crystal & space group & functional & result \\
\hline
Bi$_2$In$_4$Te$_9$ & P2$_1$/m, monoclinic & a calculation of effective masses (r2SCAN on HSE06+D3's structure, without spin-orbit coupling) & separation ΔE between the top valence band and the next lower band at the hole band edge 0.22 eV \\
Nd$_2$SiS$_5$ & P2$_1$/c, monoclinic & a calculation of effective masses (r2SCAN on HSE06's structure, without spin-orbit coupling) & separation ΔE between the top valence band and the next lower band at the hole band edge 0.19 eV \\
Pb$_3$TeO$_6$ & C2/m, monoclinic & r²SCAN & separation ΔE between the top valence band and the next lower band at the hole band edge 0.96 eV \\
BaCdPF & P4/nmm, tetragonal & r2SCAN+rVV10 & separation ΔE between the top valence band and the next lower band at the hole band edge 0.00 eV; smallest energy separation to the next band among states near the valence band maximum 0.00 eV; absolute VBM offset between spin channels 0.00 eV \\
CdZn$_2$S$_3$ & Cc, monoclinic & a calculation of effective masses (r2SCAN on HSE06's structure, without spin-orbit coupling) & separation ΔE between the top valence band and the next lower band at the hole band edge 0.00 eV \\
NaNd$_3$GeS$_7$ & P6$_3$, hexagonal & a calculation of effective masses (r2SCAN on HSE06's structure, without spin-orbit coupling) & separation ΔE between the top valence band and the next lower band at the hole band edge 0.03 eV \\
Bi$_2$AsS$_2$ & C2/m, monoclinic & r²SCAN & separation ΔE between the top valence band and the next lower band at the hole band edge 0.33 eV \\
cubic perovskite lead(II) titanate & - & r²SCAN & separation ΔE between the top valence band and the next lower band at the hole band edge 1.13 eV \\